Calculated properties

- Y3VO6 (space group R-3): r²SCAN+U+rVV10 volume 13.5 Å³ per atom
- PbTm2S4 (space group Pnma): DFT-HSE06 volume 23.8 Å³ per atom